DFT results

- RbAu3Si (R3m), (11-20) surface, 10.2 Å film: r2SCAN E_surf 0.54 J m⁻²
- LiCN (Pnma), (0 1 0)-oriented surface, film thickness 9.1 Å: HSE12 (remark: doubtful: it includes the strain energy of another functional's geometry) E_surf 0.14 J m⁻²
- Sc6Te2Se (C2/m), (0 1 0)-oriented surface, film thickness 3.8 Å: r2SCAN calculated bandgap 0.00 eV
- TaRhAl2 (P4/mmm), Ti atom occupying a Ta lattice site, 1 out of 8: vdW-DF2 density of states within about 0.4 eV of the Fermi energy 0.348 states/eV per atom
- CoMoAs2 (P63/mmc), (10-10)-oriented surface, film thickness 14.8 Å: PBEsol calculated bandgap 0.00 eV
- Ga6PSb5 (Pmm2), Cd substituting for Ga (site 3 of 4), 1 in 24: PET-OMat-S (machine-learned potential) substitution energy 0.56 eV
- YSc2Ni3, (110) film, about 9 Å thick, with Hf for the outermost Sc: HISS density of states within about 0.2 eV of the Fermi energy 0.544 states/eV per atom
- In2Al2AsSb3 (P1), neutral Sb-on-As antisite defect, 32-atom simulation cell, with respect to the elemental phases: HSE06 E_f 0.28 eV